Simulation summary

- ordered Ta₀.₅Nb₀.₅Pd₂ (Cmmm), -1% isotropic strain within the (001) plane: DFT-PBEsol average volume per atom 15.3 Å^3/atom
- C₇H₇ClO₄ (P1̄), P = 2 GPa: rVV10 (remark: doubtful: two programs disagree under rVV10) harmonic average of the effective mass of holes over crystal directions 3.316 m_0
- La2AlGaO6 (R-3): TASK strong-absorption onset (α = 10 μm⁻¹) 5.999 eV, spectral reflectance at 589 nm 10.92 %, index of refraction at 589 nm 1.987, imaginary part of the refractive index at 589 nm 0.000, index of refraction at 193 nm 2.577, imaginary part of the refractive index at 193 nm 0.381
- GaFeVC (P6₃mc): MACE-MPA-0 (machine-learned potential) isotropic shear modulus μ (Hill approximation) 65.66 GPa, VRH-averaged elastic modulus E 172.3 GPa, C11 243.4 GPa, C12 110.6 GPa, C13 117.6 GPa, C33 200.5 GPa